Within transition-state theory on ωB97M(2)//PBE0-D3(BJ), the gas-phase reaction GeH3(NMe2) → GeH4 + MeN=CH2 (remark: not checked against measurements) is found to have a log10 of the high-pressure rate constant in s⁻¹ (200 °C) of -23.6, a log10 of the high-pressure rate constant in s⁻¹ (300 °C) of -17.2 and a log10 of the high-pressure rate constant in s⁻¹ (400 °C) of -12.6.
Within PBEsol, rutile-phase TiO₂ with 1 substitutional C on the Ti sublattice per 8-formula-unit supercell (stress-free, space group Cm, the ideal rutile cell's axes a ≤ b, single domain at 0 K and fixed strain) (remark: the same calculation in r2SCAN+rVV10 missed its lab check; the cell is polar, so this may be a frozen ferroelectric's response; undoped rutile TiO2 comes out much too soft) is found to have a permittivity between fields of ±1 MV/cm (along c) of 101, a polarization induced by 1 MV/cm (along c) of 8.87 μC/cm² and an energy density stored at 1 MV/cm (along c) of 4.39 J/cm³.
The band of the bend of GeH bonded to Ge and two Si (4 modes per cell) at the reacting site after the step Cl* + H* → HCl(g) (with one atom from each of two neighbouring top atoms that aren't dimerised (GeH-Cl and GeH-H); each site atom also has an outer H) on H/Si(001)-(2×1) (fully covered apart from the reacting sites) (computational cell 2.4 nm² in area) was studied in r2SCAN+rVV10 (remark: the product may have lower forms), where its harmonic wavenumber (intensity-weighted mean) equals 569 cm-1 and its harmonic wavenumber with D in place of H equals 406 cm-1.
Within r²SCAN, an O atom (bonded to 1 In, 1 Ga and 1 Zn; 3.03 Å from the defect) at an O vacancy holding one H (charge -1; as H on metal; the missing O was bonded to 2 In, 1 Ga and 1 Zn; nearest metals In at 2.1 Å, Ga at 2.1 Å, Zn at 2.2 Å, In at 2.3 Å and Zn at 3.3 Å) in amorphous InGaZnO₄ (remark: such values missed their lab check; a learned potential made the glass; it may ionize in a larger cell; metals trap two of the electrons, and in HSE06 such forms are almost never as stable as charge +1) is found to have a quadrupole coupling C_Q of ¹⁷O of 4.47 MHz and a field-gradient asymmetry η of 0.33.
Within PBEsol, N diffusion in bulk bcc Mo (remark: the same calculation in r2SCAN missed its lab check) is found to have an energy of the substitutional N above the most stable state of N there of 0.96 eV and an energy of the interstitial N above the most stable state of N there of 0.00 eV.
H migration by the interstitial mechanism in zinc-blende InP in F-43m (path: the lowest for long-range travel, charge +1) was studied in PBEsol (remark: the same calculation in r2SCAN missed its lab check), where its migration volume (positive if pressure raises the barrier) equals -9.4 Å³, its slope of the migration barrier with tensile biaxial strain in the (001) plane (minimum over orientations) equals 14 meV/%, its slope of the migration barrier with tensile biaxial strain in the (001) plane (maximum over orientations) equals 75 meV/%, its slope of the migration barrier with tensile strain under uniaxial stress along [110] (minimum over orientations) equals 2 meV/% and its slope of the migration barrier with tensile strain under uniaxial stress along [110] (maximum over orientations) equals 72 meV/%.
Within HSE06 on r2SCAN geometries, an O atom (bonded to 1 Ga and 2 Zn; 3.62 Å from the defect) at an O vacancy (charge +2; the missing O was bonded to 4 Zn; nearest metals Zn at 2.2 Å, Zn at 2.6 Å, Zn at 3.0 Å, Ga at 3.1 Å and Zn at 3.2 Å) in amorphous oxide of Ga and Zn in the atomic ratio 1:2 (remark: such values missed their lab check; a learned potential made the glass) is found to have a quadrupole coupling C_Q of ¹⁷O of 4.55 MHz.
Within optB88-vdW//r2SCAN+rVV10, the reaction [C2H5O]* + MoCl5 → Cl* + [C2H5O]MoCl4 at a full inhibitor layer of ethanol (bound by EtOH + OH* → C2H5O* + H2O; 5.6 per nm²) on model native oxide of Cu: Cu₂O(100), bridging OH coverage 5.6 per nm² (1.43 nm² of surface per supercell) (remark: not checked against measurements; from a constrained structure, not a true saddle; the adsorbed precursor is ionized, so this holds only at about one per cell) is found to have an activation barrier (from the adsorbed state) of 1.12 eV.
Within ωB97M-V//ωB97X-D3(BJ), dissociative electron capture by gaseous CFCl to give CF + Cl⁻ (remark: not checked against measurements) is found to have a thermochemical threshold energy at 0 K of -0.12 eV.
The reaction O-H* + Hf(NMe2)4 → O-Hf(NMe2)3* + HNMe2 (Hf(NMe2)4 = tetrakis(dimethylamido)hafnium) at a full inhibitor layer of butylphosphonic acid (bound by BuPO3H2 + OH* → PC4H10O3* + H2O; 3.4 per nm²), less one molecule per cell, on amorphous SiO2 with 4.1 OH per nm² (1.45 nm² cell, gas at 10 Pa) was studied in transition-state theory on optB88-vdW//r2SCAN+rVV10 (remark: not checked against measurements; a higher saddle may lie on the way; an unconfirmed saddle; one patch of a glass that a learned potential made; the slab has a lower form; with estimated vibrations), where its log10 of the rate constant of the reaction from the adsorbed state in s⁻¹ (250 °C) equals 9.1.
Within r2SCAN with semicore states, an In atom (bonded to 6 O at 2.08 to 2.44 Å) in a-InGaZnO (In:Ga:Zn = 4:1:1) (pristine, quenched model 4) (remark: such values missed their lab check, which had only other elements; a learned potential made the glass; the sign means little, as η is near 1) is found to have a quadrupole coupling C_Q of ¹¹⁵In of 212 MHz.
Within LDA + Landauer transport, the bcc Mo(110) / D022 Al3V(112) junction (listed from the bottom up, matched at 11:3 surface cells, strained by up to 0.7%, each crystal's close-packed rows turned from the last one's by 18°) (remark: the same calculation in r2SCAN missed its lab check on sharp joins of pure metals; an idealized interface; sensitive to the cell, as the crystal has few channels; its magnetic state is unsure) is found to have a specific resistance of 8.79 fΩ m², a mean electron reflection probability (incident from the lower Mo) of 94.0 %, a mean electron reflection probability (incident from the upper Al3V) of 33.8 % and a Landauer conductance per area of 0.07270 ×10¹⁵ S/m².